| crystal | space group | case | method | remark | result |
|---|---|---|---|---|---|
| Si–Cu pair (neutral atoms, isolated) | - | lowest-energy state found, separate α and β spatial orbitals | scalar-relativistic r²SCAN | - | difference between the numbers of majority- and minority-spin electrons at 0.5 Å 1; difference between the numbers of majority- and minority-spin electrons at 0.6 Å 1; difference between the numbers of majority- and minority-spin electrons at 0.7 Å 3; difference between the numbers of majority- and minority-spin electrons at 0.8 Å 3; difference between the numbers of majority- and minority-spin electrons at 0.9 Å 3; difference between the numbers of majority- and minority-spin electrons at 1 Å 3 |
| hexagonal GaN | - | N-Ge pair (N_i–Ge_Ga), q = 0 | r2SCAN | such values missed their lab check | initial-state N 1s core-level binding energy shift relative to the pristine crystal for an atom 0.8 Å from the defect center -0.41 eV; initial-state N 1s core-level binding energy shift relative to the pristine crystal for an atom 1.4 Å from the defect center -0.81 eV; mean initial-state N 1s binding energy shift of 2 atoms at 2.5 Å from the defect centre, relative to the pristine crystal 0.56 eV; initial-state N 1s core-level binding energy shift relative to the pristine crystal for an atom 2.8 Å from the defect center 0.35 eV; initial-state N 1s core-level binding energy shift relative to the pristine crystal for an atom 3.2 Å from the defect center -0.13 eV; initial-state N 1s core-level binding energy shift relative to the pristine crystal for an atom 3.3 Å from the defect center -0.12 eV |
| gas-phase dissociation SnH(NMe2)2⁺ → Sn(NMe2)2 + H⁺ | - | - | ωB97M-V//ωB97X-D3(BJ) | not checked against measurements | dissociation energy D_0 8.30 eV |
| the product complex of the gas-phase ligand exchange Cu(acac)2 + AlH(CH3)2 → CuH(acac) + Al(acac)(CH3)2 | - | doublet; acac: acetylacetonate | ωB97X-D3(BJ) | - | Cu–O distance (bond broken in the reaction) 2.08 Å; Mayer bond order of the reaction's scissile Cu–O bond 0.26; Al–H distance (bond broken in the reaction) 4.26 Å; Mayer bond order of the reaction's scissile Al–H bond 0.00; distance between the Cu and H atoms that become bonded in the reaction 1.52 Å; Mayer bond order of the Cu–H bond formed in the reaction 0.93 |
| MoI4 on tetragonal MoSi2(112) with Si termination | - | - | rev-vdW-DF2 | this method missed its lab check; some starts fell apart, so it may be short-lived | Ead (negative = bound) -3.43 eV; E_f [reference phases: Mo(s), HI(g), H2(g)] -4.38 eV |
| amorphous In-Ga-Zn-O (In:Ga:Zn = 2:1:1) | - | O atom (bonded to 2 In and 2 Zn at 1.94 to 2.10 Å), quenched sample no. 4, free of defects | HSE06 on r²SCAN geometries | such values missed their lab check; a learned potential made the glass | C_Q(¹⁷O) 1.85 MHz |
| N_O substitutional defect near the amorphous SiO2–amorphous InGaZnO4 interface, model 2 | - | 3.5 Å deep in a-InGaZnO4, measured from interface 1 | TASK | one site in one model; the same calculation in HSE06 missed its lab check | thermodynamic charge-state transition energy (+1/-1) measured from the valence band top of amorphous InGaZnO4 0.15 eV |
| adlayer of atomic W on W(110) | - | 1.14 nm² of surface per periodic cell | rev-vdW-DF2 | not checked against measurements | adsorbate formation energy averaged over the layer, 0.9 nm⁻², taking W(s) as the zero of energy for W 1.30 eV; adsorbate formation energy averaged over the layer, 14.1 nm⁻², taking W(s) as the zero of energy for W 0.01 eV |
| Ru(0001) surface with a 1/4 ML p(2×2) oxygen adlayer in hcp hollow sites | - | surface Ru atom (bonded to 9 Ru, and to Cl of the adsorbate; 1.2 Å below the adsorbate-free surface's top heavy atom; one of 2 alike) beside reacted PCl3 (split into ClP (on O and Ru) and 2 × Cl (on Ru)), adsorbed at a surface density of 0.99 × 10¹⁴ per cm² | r²SCAN on r²SCAN+rVV10 geometries | other products may be lower | Bader atomic charge q(Ru) in the electronic ground state 0.11 e; Bader charge on Ru in the core-hole state, including the charge of the hole -0.18 e; range of initial-state Ru 3d5/2 core-level shifts among like atoms (max − min) 0.16 eV |
| CH2CCH adsorbed on the Co(0001) surface | - | - | rev-vdW-DF2 | this method missed its lab check | formation energy referenced to gas-phase CH4 and H2 2.72 eV |
| sinoite (Si2N2O) | - | B-for-Si substitution, charge +1, spin 1, about C1 symmetry, nucleus: Si with 1 O at 1.61 Å and 3 N at 1.70 to 1.82 Å, 3.4 Å from the atom with the most spin, mean of 2 alike | DD-PBE0 on HSE06 geometries | the isotropic part lacks core polarization | Si-29 contact hyperfine constant 14.1 MHz; ²⁹Si anisotropic hyperfine parameter b (with A∥ = a + 2b) -0.27 MHz |
| cubic diamond (C) | - | substitutional S atom, electrically neutral | HSE06 (partly with r²SCAN force constants) + T-matrix and Boltzmann transport | the same calculation in r2SCAN missed its lab check; from a small supercell, whose images affect the defect strongly; the force constants are rough | lattice thermal conductivity κL (300 K, 1e17 defects/cm³) 2580 W/(m·K); κL at 300 K with 1 × 10¹⁸ defects/cm³ 2320 W/(m·K); lattice thermal conductivity at 300 K for a defect concentration of 1 × 10¹⁹ cm⁻³ 1440 W/(m·K); lattice heat conductivity for 1 × 10²⁰ defects per cubic centimetre at 300 K 520 W/(m·K) |
| beta-Ga2O3 | C2/m, No. 12 | Y-for-Ga substitution, octahedral Ga position, charge q = 0, defect density 1e20 cm⁻³ | r²SCAN + T-matrix and Boltzmann transport | this method missed its lab check; the longest shear waves are probably too slow | average mass-only phonon-defect scattering rate at 1 THz 0.0063 ns⁻¹ |
| bare Ir(111) | - | O atom (in MoO2; bonded to Mo) of the adsorbed product of the step MoO2Cl* → MoO2* + Cl* (earlier: MoO2Cl2 dissociates at its bond to Cl), coverage 0.98 per nm² | r²SCAN on r²SCAN+rVV10 geometries | the product may have lower forms | Bader atomic charge q(O) in the electronic ground state -0.84 e; Bader charge on O in the core-hole state, including the charge of the hole -0.60 e; increase in the adsorbate's Bader electron population with the core hole (an overestimate of the charge transfer) 0.92 |
| the aqueous equilibrium [MoOF3(OH)(H2O)]⁻ + HF ⇌ [MoOF4(H2O)]⁻ + H2O | - | - | LC-ωPBE-D3(BJ)/SMD//B3LYP-D4 with no outer waters | not checked against measurements, and ωB97M-V/SMD's mean absolute error on binding constants is 8.1 log units | decimal logarithm of the equilibrium constant K at 25 °C 7.2 |
| tetragonal (P42/nmc) HfO2 with Sc on 3.12% of the cation sites and Ta on 3.12% of the cation sites | - | stress-free, one quasi-random Hf30ScTaO64 cell | r2SCAN | not checked against measurements; the tetragonal cell is distorted, and is tetragonal only on average; the cell is held, and may deform if free | average high-frequency dielectric constant ε∞ 4.73 |
| gaseous Rh(chd) | - | name: (1,3-cyclohexadiene)rhodium | B2GP-PLYP-D3(BJ)//ωB97X-D3(BJ) | not checked against measurements | VIE 5.83 eV; first adiabatic ionization energy 5.59 eV |
| gas-phase reaction NbF5(NH3) → NbF5 + NH3 | - | - | ωB97M(2)//PBE0-D3(BJ) | not checked against measurements | BDE at 298 K 118.2 kJ mol⁻¹ |
| ScAg2 | I4/mmm | r2SCAN structure | r2SCAN | - | vF (Fermi-surface average) 6.57 ×10⁵ m/s |
| H-terminated Si(111) (one H per surface Si atom) | - | ordered monolayer of the alkene C14H12 (Si-H* + R-CH=CH2 → Si-CH2CH2R*, R = biphenyl-4-yl), grafting density 3.13 molecules/nm², 2 per simulation cell | r²SCAN+rVV10 on rev-vdW-DF2 geometries | this kind of calculation missed its lab check; such changes were mostly too negative | vacuum level shift ΔE_vac on coating, excluding band bending -0.35 eV |
| α-quartz SiO2(10-10) with 7.6 vicinal silanols per nm² | - | surface O atom (bonded to 2 Si; 2.6 Å below the surface's top heavy atom; one of 10 alike) | HSE06 ΔSCF on r²SCAN+rVV10 geometries | its lab check passed, but had no case like this | vacuum-referenced O 1s core-level binding energy calibrated against one experimental peak 538.09 eV; ΔEB(O 1s) relative to the substrate line 0.00 eV |
| Al3Nb | I4/mmm, No. 139 | Al vacancy, multiplicity 2, point symmetry D_4h, Strukturbericht D0_22 | r²SCAN + dilute-defect thermodynamics | this method missed its lab check on diffusion in compounds | Arrhenius formation energy at 300 °C at exact stoichiometry 2.08 eV; effective defect formation energy E_f,eff from the local Arrhenius slope of concentration at 300 °C, off-stoichiometric with 0.2 at.% excess Al 2.70 eV; effective defect formation energy E_f,eff from the local Arrhenius slope of concentration at 300 °C, off-stoichiometric with 0.2 at.% excess Nb 1.61 eV |
| wurtzite AlN | P6_3mc, No. 186 | O-O pair (O_N–O_N), charge -2, atom: O with 3 Al at 1.74 to 1.87 Å, part of the defect | HSE06 ΔSCF on r²SCAN geometries | such values missed their lab check | O 1s BE shift referenced to the oxygen-on-nitrogen defect with charge +1 -3.30 eV |
| H2O adsorbed on β-Si3N4(0001) with 6.0 NH2 and 6.0 NH per nm² | - | coverage 0.67 per nm², intact | HSE06-D3//r²SCAN+rVV10 | not checked against measurements | energy of adsorption, negative when adsorption is favorable -0.51 eV |